First-principles data

crystal	system	functional	remark	core-level Hf 4f7/2 binding energy (from the vacuum level of the adsorbate-free surface, calibrated to one measured line) [eV]
hydroxylated (001) face of monoclinic-phase HfO2 bearing 7.6 bridging OH groups per square nanometer	surface Hf atom (bonded to 6 O, and to F of the adsorbate; 1.1 Å below the adsorbate-free surface's top heavy atom) beside reacted hexafluorobutadiene (turned into C4HF6 (with H from the slab, on Hf and O)), coverage 0.95 per nm²	PBEsol ΔSCF on r²SCAN+rVV10 geometries	its lab check passed, but had no case like this; its calibration, in a metal, may not carry over; other products may be lower; less sure for a transition metal in a compound	20.83